- monoclinic HfO2, Hg_Hf center, N↑ − N↓ equivalent to 0 μB at q = 0 and 1 μB at q = -1: HSE06 ε(0/1-) − Ev 1.38 eV, Ec − ε(0/1-) 4.34 eV
- 4H-SiC, O_C–O_C center, lowest formation energy configuration for each q: HSE06 (remark: not checked against measurements) ε(0/1-) − Ev 3.09 eV, dε(0/-1)/dP, referenced to the VBM -1 meV/GPa, pressure coefficient of the depth of the (0/-1) charge transition level below the conduction band edge 3 meV/GPa
- Hf adatom on free-standing monolayer 2H-WSe2: r2SCAN+rVV10 + SOC (remark: such values missed their lab check) ε(2+/1+) − Ev -0.85 eV, Ec − ε(2+/1+) 2.26 eV, ε(+2/+1) vs. vacuum -5.94 eV
- β-Si3N4, Ge_N center, on N bonded to 3 Si at 1.74 Å on average, magnetization 0 μB per cell at charge +3 and 1 μB per cell at charge +2, not the lowest-energy form at charge +2: HSE06 (remark: it has rearranged away from the named sites; one charge is never the lowest (negative U)) ε(3+/2+) − Ev 1.09 eV, Ec − ε(3+/2+) 4.67 eV
- monoclinic ZrO2 [P21/c], Li_Zr center, N↑ − N↓ equivalent to 1 μB at q = -2 and 0 μB at q = -3: HISS (remark: one charge is never the lowest (negative U); this method missed its lab check) ε(2-/3-) − Ev 1.93 eV, Ec − ε(2-/3-) 4.21 eV
- 3R-MoS2, Ni_Mo center: r2SCAN+rVV10 with HSE06 band edges (remark: less sure for a partly filled d or f shell; this method missed its lab check) ε(0/1-) − Ev 0.58 eV, Ec − ε(0/1-) 0.85 eV